Formula & Case & Functional & Remark & Mean d(M–O_3c) at the surface [Å] & Mean QTAIM charge of surface O with 3 nearest-neighbour cations [e] \\
\hline
freestanding (11$\bar{2}$0)-oriented film of wurtzite ZnO (P63mc, 11 cation layers thick) & bare & r2SCAN+rVV10 & not checked against measurements & 1.89 & -1.21 \\